Calculated properties

β-Mg₂Si, +1.5% uniaxial strain along [001] by DFT-PBE => computed energy gap 0.15 eV; vs measured: unstrained Mg2Si (antifluorite, Fm-3m): band gap = 0.77 eV (0 K)
Hf1 Pt1 Si1 (F-43m, no. 216), +2.4% biaxial strain in the (001) plane, other dimensions held by DFT-PBEsol => computed energy gap 1.11 eV